Relaxed structures from a DFT study of atomic I adsorbed on Si-terminated CoSi2(111) precovered with 7.2 I per nm²

They can include metastable forms and reference structures, such as a clean host or a free molecule. Learned potentials proposed many of the starting structures, and made any amorphous part.

A slab (Co36I9Si72), relaxed in rev-vdW-DF2 with the first 54 atoms held:
117
Lattice="11.3475 0 0 -5.6737 9.8272 0 0 0 27.5" pbc="T T F"
Si 0 2.184 6
Si 3.783 2.184 6
Si 7.565 2.184 6
Si -1.891 5.46 6
Si 1.891 5.46 6
Si 5.674 5.46 6
Si -3.782 8.735 6
Si 0 8.735 6
Si 3.783 8.735 6
Co 1.891 1.092 6.772
Co 5.674 1.092 6.772
Co 9.456 1.092 6.772
Co 0 4.368 6.772
Co 3.783 4.368 6.772
Co 7.565 4.368 6.772
Co -1.891 7.643 6.772
Co 1.891 7.643 6.772
Co 5.674 7.643 6.772
Si 0 0 7.544
Si 3.783 0 7.544
Si 7.565 0 7.544
Si -1.891 3.276 7.544
Si 1.891 3.276 7.544
Si 5.674 3.276 7.544
Si -3.783 6.552 7.544
Si 0 6.552 7.544
Si 3.783 6.552 7.544
Si 1.891 1.092 9.088
Si 5.674 1.092 9.088
Si 9.456 1.092 9.088
Si 0 4.368 9.088
Si 3.783 4.368 9.088
Si 7.565 4.368 9.088
Si -1.891 7.643 9.088
Si 1.891 7.643 9.088
Si 5.674 7.643 9.088
Co 0 0 9.861
Co 3.783 0 9.861
Co 7.565 0 9.861
Co -1.891 3.276 9.861
Co 1.891 3.276 9.861
Co 5.674 3.276 9.861
Co -3.783 6.552 9.861
Co 0 6.552 9.861
Co 3.783 6.552 9.861
Si 0 2.184 10.633
Si 3.783 2.184 10.633
Si 7.565 2.184 10.633
Si -1.891 5.46 10.633
Si 1.891 5.46 10.633
Si 5.674 5.46 10.633
Si -3.782 8.735 10.633
Si 0 8.735 10.633
Si 3.783 8.735 10.633
Si 3.765 0.011 12.166
Si 7.548 0.011 12.166
Si 11.33 0.011 12.166
Si 1.874 3.287 12.166
Si 5.656 3.287 12.166
Si 9.439 3.287 12.166
Si -0.017 6.562 12.166
Si 3.765 6.562 12.166
Si 7.547 6.562 12.166
Co -0.017 2.195 12.968
Co 3.766 2.194 12.968
Co 7.548 2.194 12.968
Co -1.908 5.47 12.968
Co 1.874 5.47 12.968
Co 5.657 5.47 12.968
Co -3.799 8.746 12.968
Co -0.017 8.746 12.968
Co 3.766 8.746 12.968
Si 1.874 1.103 13.7
Si 5.656 1.103 13.699
Si 9.439 1.103 13.699
Si -0.018 4.379 13.699
Si 3.765 4.379 13.7
Si 7.548 4.379 13.699
Si -1.909 7.654 13.699
Si 1.874 7.654 13.699
Si 5.656 7.654 13.701
Si -0.014 2.194 15.224
Si 3.769 2.193 15.224
Si 7.551 2.194 15.224
Si -1.905 5.469 15.224
Si 1.877 5.469 15.224
Si 5.66 5.469 15.224
Si -3.796 8.745 15.224
Si -0.014 8.745 15.224
Si 3.769 8.745 15.225
Co 1.846 1.12 16.069
Co 5.629 1.12 16.068
Co 9.411 1.12 16.069
Co -0.045 4.395 16.068
Co 3.738 4.395 16.069
Co 7.52 4.396 16.069
Co -1.936 7.671 16.069
Co 1.846 7.671 16.069
Co 5.629 7.671 16.068
Si 3.753 0.019 16.532
Si 7.536 0.019 16.532
Si 11.318 0.019 16.532
Si 1.862 3.295 16.532
Si 5.645 3.295 16.532
Si 9.427 3.295 16.532
Si -0.029 6.57 16.532
Si 3.753 6.57 16.532
Si 7.536 6.57 16.532
I 2.502 0.743 18.681
I 6.284 0.742 18.681
I 10.067 0.741 18.681
I 0.611 4.018 18.681
I 4.393 4.017 18.681
I 8.175 4.018 18.681
I -1.28 7.293 18.681
I 2.502 7.294 18.681
I 6.285 7.293 18.682

A slab (Co36I9Si72), relaxed in rev-vdW-DF2 with the first 54 atoms held:
117
Lattice="11.3475 0 0 -5.6737 9.8272 0 0 0 27.5" pbc="T T F"
Si 0 2.184 6
Si 3.783 2.184 6
Si 7.565 2.184 6
Si -1.891 5.46 6
Si 1.891 5.46 6
Si 5.674 5.46 6
Si -3.782 8.735 6
Si 0 8.735 6
Si 3.783 8.735 6
Co 1.891 1.092 6.772
Co 5.674 1.092 6.772
Co 9.456 1.092 6.772
Co 0 4.368 6.772
Co 3.783 4.368 6.772
Co 7.565 4.368 6.772
Co -1.891 7.643 6.772
Co 1.891 7.643 6.772
Co 5.674 7.643 6.772
Si 0 0 7.544
Si 3.783 0 7.544
Si 7.565 0 7.544
Si -1.891 3.276 7.544
Si 1.891 3.276 7.544
Si 5.674 3.276 7.544
Si -3.783 6.552 7.544
Si 0 6.552 7.544
Si 3.783 6.552 7.544
Si 1.891 1.092 9.088
Si 5.674 1.092 9.088
Si 9.456 1.092 9.088
Si 0 4.368 9.088
Si 3.783 4.368 9.088
Si 7.565 4.368 9.088
Si -1.891 7.643 9.088
Si 1.891 7.643 9.088
Si 5.674 7.643 9.088
Co 0 0 9.861
Co 3.783 0 9.861
Co 7.565 0 9.861
Co -1.891 3.276 9.861
Co 1.891 3.276 9.861
Co 5.674 3.276 9.861
Co -3.783 6.552 9.861
Co 0 6.552 9.861
Co 3.783 6.552 9.861
Si 0 2.184 10.633
Si 3.783 2.184 10.633
Si 7.565 2.184 10.633
Si -1.891 5.46 10.633
Si 1.891 5.46 10.633
Si 5.674 5.46 10.633
Si -3.782 8.735 10.633
Si 0 8.735 10.633
Si 3.783 8.735 10.633
Si -1.87 3.29 12.167
Si 1.878 3.279 12.167
Si 5.67 3.285 12.165
Si -0.006 6.538 12.167
Si 3.78 6.553 12.174
Si 7.561 6.555 12.174
Si -1.908 9.819 12.167
Si 1.895 9.822 12.165
Si 5.673 9.825 12.173
Co 3.757 2.187 12.949
Co 7.59 2.201 12.927
Co -0.012 8.712 12.947
Co 0.008 2.179 12.988
Co -1.894 5.471 12.988
Co 1.885 5.457 12.97
Co 5.67 5.46 12.975
Co -3.789 8.733 12.988
Co 3.779 8.736 12.975
Si 5.675 1.094 13.572
Si 1.889 1.081 13.742
Si 9.454 1.094 13.708
Si -0.009 4.367 13.718
Si 3.772 4.364 13.706
Si 7.561 4.372 13.707
Si 1.879 7.643 13.706
Si 5.667 7.645 13.724
Si -1.905 7.653 13.74
Si 3.745 2.155 15.221
Si 7.565 2.198 15.179
Si 5.642 5.439 15.236
Si 1.855 5.453 15.232
Si -0.056 8.739 15.219
Si 3.736 8.741 15.237
Si -0.015 2.168 15.251
Si -1.924 5.475 15.251
Si -3.771 8.757 15.267
Co 5.686 1.113 15.817
Co 9.449 1.108 16.083
Co -0.004 4.38 16.088
Co 3.777 4.376 16.059
Co 7.562 4.376 16.081
Co -1.886 7.708 16.148
Co 1.883 7.658 16.059
Co 5.672 7.658 16.071
Co 1.936 1.087 16.152
Si 7.475 0.036 16.52
Si 11.329 0.007 16.549
Si 5.647 3.202 16.52
Si 9.436 3.28 16.548
Si 3.759 6.553 16.524
Si 7.549 6.555 16.545
Si 1.882 3.275 16.556
Si -0.019 6.568 16.555
Si 3.947 0.111 16.796
I 1.187 0.706 18.689
I 8.739 0.741 18.659
I 6.89 3.947 18.657
I -0.648 4.008 18.693
I 3.155 3.992 18.671
I -2.591 7.251 18.685
I 1.24 7.307 18.67
I 5.008 7.274 18.669
I 4.742 0.568 19.301

A slab (Co36I9Si72), relaxed in rev-vdW-DF2 with the first 54 atoms held:
117
Lattice="11.3475 0 0 -5.6737 9.8272 0 0 0 27.5" pbc="T T F"
Si 0 2.184 6
Si 3.783 2.184 6
Si 7.565 2.184 6
Si -1.891 5.46 6
Si 1.891 5.46 6
Si 5.674 5.46 6
Si -3.782 8.735 6
Si 0 8.735 6
Si 3.783 8.735 6
Co 1.891 1.092 6.772
Co 5.674 1.092 6.772
Co 9.456 1.092 6.772
Co 0 4.368 6.772
Co 3.783 4.368 6.772
Co 7.565 4.368 6.772
Co -1.891 7.643 6.772
Co 1.891 7.643 6.772
Co 5.674 7.643 6.772
Si 0 0 7.544
Si 3.783 0 7.544
Si 7.565 0 7.544
Si -1.891 3.276 7.544
Si 1.891 3.276 7.544
Si 5.674 3.276 7.544
Si -3.783 6.552 7.544
Si 0 6.552 7.544
Si 3.783 6.552 7.544
Si 1.891 1.092 9.088
Si 5.674 1.092 9.088
Si 9.456 1.092 9.088
Si 0 4.368 9.088
Si 3.783 4.368 9.088
Si 7.565 4.368 9.088
Si -1.891 7.643 9.088
Si 1.891 7.643 9.088
Si 5.674 7.643 9.088
Co 0 0 9.861
Co 3.783 0 9.861
Co 7.565 0 9.861
Co -1.891 3.276 9.861
Co 1.891 3.276 9.861
Co 5.674 3.276 9.861
Co -3.783 6.552 9.861
Co 0 6.552 9.861
Co 3.783 6.552 9.861
Si 0 2.184 10.633
Si 3.783 2.184 10.633
Si 7.565 2.184 10.633
Si -1.891 5.46 10.633
Si 1.891 5.46 10.633
Si 5.674 5.46 10.633
Si -3.782 8.735 10.633
Si 0 8.735 10.633
Si 3.783 8.735 10.633
Si -1.887 3.292 12.17
Si 1.896 3.278 12.165
Si 5.679 3.278 12.165
Si 3.788 6.542 12.167
Si -3.766 6.559 12.175
Si -0.006 6.556 12.176
Si -5.664 9.822 12.169
Si -1.888 9.796 12.175
Si 1.888 9.82 12.169
Co 3.786 2.153 12.927
Co 3.786 8.709 12.95
Co 0.019 2.201 12.957
Co 7.554 2.199 12.958
Co -1.888 5.466 12.989
Co 1.873 5.468 12.966
Co 5.702 5.469 12.964
Co -3.788 8.729 12.991
Co 0.012 8.727 12.992
Si 9.459 1.089 13.572
Si 3.786 4.36 13.586
Si 1.889 1.093 13.711
Si 5.677 1.093 13.712
Si -0.008 4.375 13.745
Si 7.575 4.374 13.746
Si -1.891 7.645 13.74
Si 1.901 7.641 13.742
Si 5.666 7.64 13.741
Si -0.009 2.236 15.236
Si 3.775 2.18 15.184
Si 7.561 2.236 15.238
Si 1.887 5.497 15.246
Si 5.666 5.496 15.244
Si 3.776 8.679 15.225
Si -1.899 5.445 15.273
Si -3.82 8.762 15.261
Si 0.024 8.762 15.261
Co 9.45 1.066 15.804
Co 3.777 4.349 15.832
Co 1.887 1.096 16.072
Co 5.663 1.095 16.071
Co -0.039 4.34 16.13
Co 7.589 4.339 16.134
Co -1.899 7.638 16.091
Co 5.625 7.612 16.149
Co 1.925 7.613 16.151
Si 3.775 0.021 16.541
Si 7.613 0.058 16.521
Si 11.285 0.057 16.518
Si 1.939 3.331 16.542
Si 5.612 3.33 16.541
Si 0.005 6.561 16.568
Si 7.544 6.561 16.57
Si 9.448 3.101 16.759
Si 3.773 6.371 16.794
I 1.906 1.877 18.654
I 5.638 1.878 18.656
I 0.018 5.151 18.683
I 7.527 5.151 18.685
I -1.903 8.394 18.684
I 1.913 8.506 18.661
I 5.625 8.507 18.66
I 9.446 2.144 19.226
I 3.772 5.446 19.277
